According to DD-PBE0 on HSE06 geometries, Al on La's site in hexagonal La2O3 in P-3m1 (charge -1, spin 1/2, about Cs symmetry, nucleus: La with 7 O at 2.34 to 2.88 Å, 3.74 Å from the atom with the most spin) (remark: hardly checked against measurements for such a metal; the cell is far too small for this state; the orbital term is left out, and may be large; the isotropic part lacks core polarization) has an isotropic HFCC for lanthanum-139 of 31.0 MHz and a lanthanum-139 axial hyperfine parameter b (with A∥ = a + 2b) of 5.58 MHz.
At the r²SCAN+rVV10 level, the reaction Hf(OtBu)4 → C16H35HfO4* + H* (by C-H scission; Hf(OtBu)4 = tetrakis(tert-butoxo)hafnium) at a full inhibitor layer of trimethoxy(propyl)silane (bound by Si(nPr)(OMe)3 → SiC6H15O3* + ½ H2; 1.9 per nm²) on bare Ru(0001) (1.57 nm² cell) (remark: an unconfirmed saddle; the inhibitors move aside, over an unknown barrier) shows a reacting C-H distance at the transition state of 1.58 Å, a reacting H-Ru distance at the transition state of 2.11 Å and a reacting C-Ru distance at the transition state of 2.27 Å.
At the DFT-r2SCAN level, interstitial H at the (112)[1-10] symmetric tilt grain boundary in θ-CuAl2 (1.21 solute atoms per nm²) (remark: not checked against measurements; may include another fault beside the boundary; a lower structure may exist) shows a segregation energy at the most favorable site relative to the corresponding bulk CuAl2 site, negative if segregating of -0.12 eV.
At the LAK on r²SCAN geometries level, an O atom (neighbours Zn at 1.97 Å (which has 4 O), In at 2.08 Å (6 O), In at 2.08 Å (5 O); 2.38 Å from the defect) at interstitial H (charge 0; as H on metal; nearest metals Zn at 1.7 Å, Zn at 1.7 Å, In at 3.0 Å, Ga at 3.3 Å and Zn at 3.7 Å) in amorphous 5:1:6 indium-gallium-zinc oxide (remark: a learned potential made the glass; the structure isn't a minimum in HSE06; this form is never the stable one in HSE06) shows a N_s↑ − N_s↓ in the atom's PAW sphere of 0.005 electrons and a p-electron spin moment of the atom within its PAW sphere of 0.113 electrons.
At the transition-state theory on optB88-vdW//r²SCAN+rVV10 level, the reaction HfCp(NMe2)3 → C11H22HfN3* + H* (by C-H scission; HfCp(NMe2)3 = (cyclopentadienyl)tris(dimethylamido)hafnium) at a full inhibitor layer of butyl(dimethylamino)dimethylsilane (bound by SiMe2(nBu)(NMe2) → SiC8H20N* + ½ H2; 2.0 per nm²) on bare W(110) (1.48 nm² cell, gas at 10 Pa) (remark: not checked against measurements; with estimated vibrations) shows an Arrhenius activation energy for reaction from the adsorbed state (250 °C) of 1.56 eV, a log10 of the forward rate constant from the adsorbed state (s⁻¹) at 250 °C of -6.8 and a log10 of the reaction probability per impingement at T = 250 °C of -15.2.
According to rev-vdW-DF2, SiH3(NMe2) adsorbed on bare TiN(100) (molecularly adsorbed at 0.86 per nm²) (remark: the same calculation in r2SCAN+rVV10 missed its lab check) has an E_ad (negative values indicate attraction to the surface) of -1.51 eV.
At the DFT-r2SCAN level, an H atom (of a hydroxyl; nearest O at 0.967 and 2.70 Å; its O has Ga at 1.96 Å (which has 5 O), Ga at 2.12 Å (4 O)) at interstitial H (charge -1; as a hydroxyl; nearest metals Ga at 2.4 Å, Ga at 2.7 Å, Ga at 3.6 Å, Ga at 3.7 Å and Ga at 3.7 Å) in amorphous Ga2O3 (remark: such values missed their lab check, which had only other elements; a learned potential made the glass; metals trap two of the electrons, and in HSE06 such forms are almost never as stable as charge +1) shows a nuclear quadrupole coupling constant C_Q of ²H of 0.307 MHz and an asymmetry parameter of the nuclear quadrupole interaction of 0.03.
According to r²SCAN+rVV10, benzene adsorbed on bare β-Mo2N(001) (molecularly adsorbed at 0.69 per nm²) (remark: the surface is metastable, as it has a lower form) has a sum of the net atomic Bader charges over the adsorbate of -0.95 e and a ΔWF on adsorption of -0.16 eV.
At the DFT-r2SCAN level, Ga incorporated on the Al sublattice (Ga_Al) in sapphire (Al2O3) (overall spin moment 0 μB when the defect charge is 0, 1 μB when it is -1) (remark: one charge is never the lowest (negative U); such energies were too low in their lab check) shows a vertical photoionisation energy for electron release from charge state -1 of 2.13 eV and a vertical photoluminescence energy for hole capture at charge -1 of 5.02 eV.
At the optB88-vdW//rev-vdW-DF2 level, Al(N(CH3)2)2(Me-amd) on Al/Rh-terminated RhAl(110) (Me-amd: N,N'-dimethylacetamidinate) (remark: the same calculation in rev-vdW-DF2 missed its lab check on binding energies) shows a G_ads (harmonic), 10 Pa, 200 °C of -0.80 eV, a G_ads (harmonic), 10 Pa, 300 °C of -0.41 eV and a G_ads (harmonic), 10 Pa, 400 °C of -0.02 eV.
At the DFT-r2SCAN level, interstitial O in loosely packed, low-density amorphous InGaZnO4 (4.75 g/cm³) (charge -2, as an oxide ion, with O bonded to Ga at 1.88 Å, Zn at 1.94 Å, In at 2.11 Å, In at 2.28 Å) (remark: a learned potential made the glass) shows a harmonic wavenumber of the highest localised defect vibration (host immobilised) of 633 cm-1 and a q_Bader of that O of -1.30 e.
According to r²SCAN + harmonic transition-state theory, a Si dangling bond back-bonded to three Si atoms near the interface of a Si(001)/SiO2/HfO2 stack (0.4 Å into the Si from interface 1, the upper (001) face of Si against SiO2, total charge 0, reaction: Si-H → bare Si + H in a nearby bond) (remark: one path at one site in one model; the products have a lower arrangement; only H's modes are counted; no tunnelling; the same calculation in HSE06 missed its lab check) has a k_H/k_D for the reverse reaction at 125 °C of 1.9 and a k_H/k_D for the reverse reaction at 400 °C of 1.6.
At the B2GP-PLYP-D3(BJ)//ωB97X-D3(BJ) level, F atom elimination from SiFCl2 upon gas-phase electron capture to leave the SiCl2⁻ anion (remark: not checked against measurements) shows a thermochemical onset at 0 K of 3.48 eV.
According to DFT-HSE06, N vacancy close to the Al0.25Ga0.75N(0001)/Al2O3 interface (4.0 Å inside Al0.25Ga0.75N from interface 1, where its Ga face (0001) meets Al2O3, site with bonds to 2 Al and 2 Ga) (remark: one site in one model) has a total spin magnetisation in charge state -1 of 0.00 μ_B and a shortest distance between neighbouring atoms across the vacancy, Al-Ga, charge state -1 of 2.72 Å.
According to B2GP-PLYP-D3(BJ)//ωB97X-D3(BJ), the gas-phase dissociative electron attachment e⁻ + TeEtCl → TeCl + C2H5⁻ (remark: not checked against measurements) has a thermochemical onset at 0 K of 2.49 eV.
According to G0W0@r²SCAN + r²SCAN relaxation energies, Br at a substitutional site (Br_C) in cubic diamond (C) (remark: an unsure finite-size correction; the host's gap may be too narrow; not converged with the cell's size; not checked against measurements) has a (3+/2+) charge transition level above the VBM of 0.66 eV and a (2+/+) charge transition level above the VBM of 1.81 eV.
At the r²SCAN+rVV10 with HSE06 band edges level, Fe incorporated on the Mo sublattice (Fe_Mo) in 2H-MoS2 (remark: this method missed its lab check on levels) shows a zero-phonon line for electron capture in charge state 0 of 0.75 eV, a lattice relaxation energy for electron capture by the 0 charge state of 0.24 eV, an average vibrational quantum for electron capture by a centre of charge 0 of 18 meV, a lower bound on the HR factor for electron capture at charge 0 of 13.1, a classical barrier for nonradiative electron capture in the 0 charge state of 0.27 eV and a spectral width of the emission at T = 300 K (e⁻ capture, initial q = 0) of 0.27 eV.
At the DFT-HSE06 level, the Au-N pair (Au_Si–N_Si) in Si (charge +1, spin 1/2, about C1 symmetry, nucleus: Si with 3 Si at 2.33 to 2.36 Å and 1 Au at 2.42 Å, with the most spin) shows a ∫(ρ↑ − ρ↓) dV over the atom's Voronoi cell of 0.205 electrons, a N_s↑ − N_s↓ in the atom's PAW sphere of 0.009 electrons, an atomic p spin population ρ_p (PAW sphere) of 0.081 electrons and a d-projected spin magnetization within the atom's PAW sphere of 0.001 electrons.
At the DFT-PBEsol level, the fcc Ir(111) junction with an O areal density of 27.8 × 10¹⁸ m⁻² between the two Ir leads (stack order from bottom to top, close-packed directions parallel, twin-related electrodes) (remark: the same calculation in r2SCAN missed its lab check; an idealized interface) shows a smallest work of separation among the possible fracture planes of 1.81 J/m^2.
At the optB88-vdW//rev-vdW-DF2 level, the reaction Al(iPr-amd)(CH3)* → Al(iPr-amd)* + CH3* on Al/Ni-terminated NiAl(110) (iPr-amd: N,N'-diisopropylacetamidinate) (remark: this method puts whole depositions too far uphill) shows a Δ_rE for separately adsorbed species of 0.53 eV.
At the RPBE//rev-vdW-DF2 level, Al(CH2CHCH2)(N(CH3)2)2(ads) on IrAl(110) with Al/Ir surface termination (remark: the same calculation in rev-vdW-DF2 missed its lab check) shows an adsorption energy, with more negative values meaning stronger binding of -1.47 eV and a ΔE_form (ref. Al(s), CH4(g), NH3(g), H2(g)) of 6.49 eV.
At the transition-state theory on rev-vdW-DF2//r²SCAN+rVV10 (no better than guessing on published processes) level, the initial uptake of bis(ethylcyclopentadienyl)ruthenium after the inhibitor hexanethiol (100 Pa; a layer with a one-molecule gap in each cell wherever it stays) on TiN(100) (bare) vs. a-Si3N4 (NH2: 4.3 nm⁻², NH: 4.3 nm⁻²) (gas-phase precursor at a pressure of 10 Pa) (remark: this method missed its lab check on sticking probabilities; first steps on ideal surfaces, not a film's selectivity; one patch of a glass that a learned potential made; the slab has a lower form; this approach missed its lab check on selectivity; uptake on Si3N4 is rough; uptake on TiN(100) may be too low) shows a base-10 logarithm of the TiN(100)-to-Si3N4 uptake rate ratio at 150 °C of -14.5, a base-10 logarithm of the TiN(100)-to-Si3N4 uptake rate ratio at 250 °C of -11.7 and a base-10 logarithm of the TiN(100)-to-Si3N4 uptake rate ratio at 350 °C of -9.7.
According to r²SCAN+rVV10//rev-vdW-DF2, CoF2 in P42/mnm (remark: not checked against measurements; open d shells are described poorly without a U) has an E_f of -2.30 eV/atom. Measurements on it find a formation enthalpy of -692 kJ/mol, or -2.391 eV/atom (single crystal, 298 K).
At the ωB97M-V/SMD//B3LYP-D4 level, the aqueous cleavage of the Si-O bond of Si(OH)2-O in the ring Si(OH)2O(Si(OH)2O)2 (a cluster model of strained SiO2) by water (helped by H3PO4) (3 extra explicit H2O, [etchant] = 1 M, associative pathway) (remark: this method missed its lab check) shows a largest free energy barrier at 25 °C measured from the reactants or any preceding minimum of 72.2 kJ/mol, a lg(k/s⁻¹) per bond from Eyring theory at 25 °C and c(etchant) = 1 mol/L of 0.1 and a log_10 of the second-order transition-state theory rate constant per bond in M⁻¹ s⁻¹ (25 °C, dilute limit) of 0.1.